Crystal  Space group  Case  Method  Calculated Eg (direct) [eV]
orthorhombic NbTaLi2O6  Pmm2  -  HSE06@PBE  3.973
molybdenum(IV) sulfide  -  2D slab, +1.6% equibiaxial in-plane strain  GFN1-xTB (tight binding)  1.235